We ran HSE03 on an atomically thin sheet of ZrSn$_2$S$_6$ and found that its CBM depth below vacuum is 5.52 eV.